- (0001) face of ruthenium with 25% of its hcp hollows filled by oxygen in a 2×2 superstructure, N atom (in H3N2; bonded to 2 H and N, and to Ru of the surface) of the adsorbed product of the step N2H4 → NHNH2* + H* (N2H4 dissociates at a bond to H), adsorbed at an areal density of 0.99/nm²: r2SCAN+rVV10 (remark: the product may have lower forms) r(N-H) 1.02 Å, length of the N–N bond 1.44 Å, N(adsorbate)-Ru(surface) bond distance 2.19 Å, vertical offset Δz from the highest non-H atom of the pre-adsorption surface 0.9 Å